DFT results

Formula & Symmetry & Method & Transverse speed of sound in a polycrystal [km/s] & Elastic Debye temperature [K] \\
\hline
Ba$_2$Bi$_2$O$_2$STe$_2$ & C2/m & DFT-PBEsol & 1.822 & 200.3 \\
LaAlTa2O8 & Imm2 & DFT-PBEsol & 2.569 & 365.8 \\
KCaSb & P4/nmm & DFT-PBEsol & 1.832 & 180.9 \\
As$_2$Ga$_3$InSb$_2$ & Amm2 & DFT-HSE06 & 2.538 & 278.5 \\
In$_2$LiNaO$_4$ & I-4 & DFT-PBEsol & 2.130 & 293.6 \\
Ag$_2$CdSe$_4$Si & Pmn2$_1$ & DFT-PBEsol & 1.648 & 189.6 \\
Co$_4$Ga$_3$Mn & R-3m & DFT-PBEsol & 2.940 & 436.5 \\
Al$_2$AsO$_8$Ta & Cmmm & DFT-PBEsol & 4.601 & 713.8 \\